With r2SCAN-D4/SMD//B3LYP-D4 with 12 explicit outer waters, we obtain for the aqueous equilibrium C3H7NO3 ⇌ C3H6NO3⁻ + H⁺ (ligand, in any protonation state: L-serinate) (remark: the method's mean absolute error on like measurements is 2.0 log units) an acid ionization constant (pK_a) at 25 °C of 8.2. With r2SCAN+rVV10, we obtain for Hf$_{0.5}$Zr$_{0.5}$O$_2$ in the tetragonal P42/nmc structure with Ca replacing 6.25% of the cations, charge-balanced by vacancies on 3.12% of the O sites (unstressed, disorder represented by a single Hf$_{15}$Zr$_{15}$Ca$_2$O$_{62}$ quasirandom cell) (remark: not checked against measurements; the tetragonal cell is distorted, and is tetragonal only on average) a minimum pseudocubic lattice parameter of 5.101 Å, a pseudocubic lattice parameter b$_{pc}$, with a$_{pc}$ ≤ b$_{pc}$ ≤ c$_{pc}$ of 5.105 Å and a longest pseudocubic axis of 5.149 Å. With r2SCAN+rVV10 on r2SCAN geometries, we obtain for one impact of a neutral 15 eV He atom on bare W(100) (incident along the normal, on a line that passes 0.35 Å from W 1.5 Å below the top and 1.87 Å from W 3.1 Å below the top, slab at 0 K, at the moment of the greatest force on the projectile) (remark: not checked against measurements; one trajectory, not a mean) a potential energy relative to the slab at rest and the projectile at infinity of 13.14 eV. With PBEsol, we obtain for a perovskite SrHfO$_3$ supercell of 8 formula units with 1 Hf replaced by Ga and 1 H added interstitially (most stable configuration found, fully relaxed, P1 symmetry, pseudocubic a ≤ b ≤ c, clamped single-domain values at 0 K) (remark: the same calculation in r2SCAN+rVV10 missed its lab check) a lowest principal value of the static dielectric constant κ of 24.9, an intermediate principal static relative permittivity of 27.3 and a largest principal static dielectric constant of 34.2. With optB88-vdW//rev-vdW-DF2, we obtain for the reaction CH3NH2* → CH3NH* + H* on Si-terminated TiSi(210) (axes b < c < a) (remark: the same calculation in rev-vdW-DF2 missed its lab check) an activation energy (E$_a$) relative to the adsorbed reactant state of 1.22 eV and a transition-state level on the energy profile, with the gas-phase reactant as zero of -0.19 eV. With PBEsol on HSE06 geometries, we obtain for Pt$_\text{Si}$–Al$_\text{Si}$ in diamond cubic elemental silicon [Fd$\bar{3}$m] (charge 0, spin 1/2, about C1 symmetry, nucleus: Pt with 3 Si at 2.34 to 2.35 Å and 1 Al at 2.44 Å, part of the defect, 2.35 Å from the atom with the most spin) (remark: transition-metal guests' couplings missed their lab check; the orbital term is left out, and may be large) an anisotropic ¹⁹⁵Pt hyperfine coupling constant b (A∥ = a + 2b) of 196 MHz. With LAK on r2SCAN geometries, we obtain for an O atom (bonded to 3 Ga at 1.85 to 1.93 Å) in Ga$_2$O$_3$ (amorphous) (undefected host, quenched structure no. 2) (remark: such values missed their lab check; a learned potential made the glass) a ¹⁷O C_Q of 4.74 MHz. With rev-vdW-DF2, we obtain for Sn in place of one Ru atom 3.0 Å below the Ru(10-10) surface a height of Sn relative to the top atomic plane of the clean surface of -3.01 Å, a shift of Sn from its lattice site of 0.01 Å, a minimum Sn–Ru interatomic distance of 2.72 Å, an AIM atomic charge q_Sn of 0.65 e and a maximum relaxation distance of any host atom of 0.11 Å.